Computed values

crystal & theory & ΔE$_{g}$ (Stark) [meV] & gate bias (V$_{G}$) [V] & capacitance equivalent thickness [nm] \\
\hline
Br|Si4|Cl with 20×10¹² holes per cm² & Quantum ESPRESSO (PBE, charged gate) & -26 & -2.01 & 1.39 \\